Simulation summary

AgAl5Se8 (F-43m) by r2SCAN => formation energy -0.87 eV/atom